DFT results

Compound  Symmetry  Theory  Formation enthalpy [eV per atom]
Zr4CSb2As  P-3m1, #164  DFT-r2SCAN  -0.95